r2SCAN+rVV10 gives a parallel-plate capacitor of wurtzite-type Al₀.₆₇Sc₀.₃₃N(0001) with both Mo(110) plates grounded (8 cation planes thick, ordered alloy with zigzag chains of the rarer cation, bcc Mo strained to fit the film, single domain, with 1/3 O added for each outermost cation at its top interface) (remark: not checked against measurements; an interface reacted) a change in mean electron barrier of both interfaces on polarization reversal (Pup − P_down) of -0.29 eV, an energy asymmetry between the polar states, E(Pup) − E(P_down) of -0.67 J/m² and a first-order estimate of the voltage applied to the top electrode for equal stability of both polarities of 0.31 V. RPBE on r2SCAN+rVV10 geometries gives a shorted capacitor of polar (Pca21) Hf0.5Zr0.5O2 (001) between Si-ended CoSi2(001) electrodes (8 cation planes thick, ordered alloy, fluorite-type CoSi2 strained to fit the film, abrupt single-domain model, polarization counted from cubic fluorite, with 1 O added for each outermost cation at its top interface) (remark: not checked against measurements; the electrode is strained by up to 5.1%; an electrode reconstructed) a change in mean electron barrier of both interfaces on polarization reversal (Pup − P_down) of -0.13 eV and an energy asymmetry between the polar states, E(Pup) − E(P_down) of -0.20 J/m².